Computed values

Pt on 3-plane ZnSe on Ge(110) by DFT-PBEsol => log10 of the density of mid-gap states 13.37 per eV and cm², work of separation 0.926 J/m²
gold on a film of 2 ZnS atomic layers on (110)-oriented GaP by DFT-PBEsol => log10 of the density of mid-gap states 13.25 per eV and cm²
gold on a film of 2 BeTe atomic layers on (110)-oriented GaP by DFT-PBEsol => log10 of the density of mid-gap states 13.50 per eV and cm², work of separation 1.34 J/m²
lanthanum on a film of 2 AlP atomic layers on (110)-oriented GaP by DFT-PBEsol => log10 of the density of mid-gap states 13.49 per eV and cm², work of separation 2.34 J/m²
silver contact on hydrogen-passivated InP(110) by DFT-PBEsol => log10 of the density of mid-gap states 13.97 per eV and cm², work of separation 0.713 J/m²
Ca overlayer separated from the (110) face of GaP by 3 silicon planes by DFT-PBEsol => log10 of the density of mid-gap states 13.16 per eV and cm², work of separation 2.98 J/m²
Ir on 3-plane ZnS on Si(110) by DFT-PBEsol => log10 of the density of mid-gap states 12.75 per eV and cm², work of separation 1.26 J/m²
Al–Si(110) contact with 2 ML of AlP inserted at the interface by DFT-PBEsol => log10 of the density of mid-gap states 13.42 per eV and cm², work of separation 2.02 J/m²
GaP(110) surface with an overlayer of gold by DFT-PBEsol => log10 of the density of mid-gap states 14.32 per eV and cm², work of separation 1.89 J/m², pinning slope S 0.083
La overlayer separated from the (110) face of GaP by 3 silicon planes by DFT-PBEsol => log10 of the density of mid-gap states 13.39 per eV and cm², work of separation 2.82 J/m²
Ti on H-terminated 2-atomic-layer Si on GaP(110) by DFT-PBEsol => log10 of the density of mid-gap states 13.84 per eV and cm², work of separation 2.68 J/m²
Au on 3-plane BeTe on GaAs(110) by DFT-PBEsol => log10 of the density of mid-gap states 13.59 per eV and cm², work of separation 1.42 J/m²
Ir on 3-plane Si on GaP(110) by DFT-PBEsol => log10 of the density of mid-gap states 13.22 per eV and cm², work of separation 2.99 J/m²
gold on a film of 1 MgSe atomic layers on (110)-oriented InP by DFT-PBEsol => log10 of the density of mid-gap states 13.66 per eV and cm², work of separation 1.22 J/m², pinning slope S 0.34
Ca on 3-plane MgS on Si(110) by DFT-PBEsol => log10 of the density of mid-gap states 12.87 per eV and cm², work of separation 1.45 J/m²
platinum on a film of 2 ZnS atomic layers on (110)-oriented GaP by DFT-PBEsol => log10 of the density of mid-gap states 13.36 per eV and cm², work of separation 1.06 J/m², pinning slope S 0.23